With r2SCAN+D3(BJ), we obtain for a sheet of In2SeS [P3m1] (3 layers) a calculated smallest direct gap of 1.340 eV.